First-principles data

When CuBe18BSe20 [No. 111] (species: Se) is calculated with DFT-HSE06, the reaction energy for release of solid selenium is 0.48 eV per Se atom and the first-stage gravimetric selenium release capacity is 8.7 %.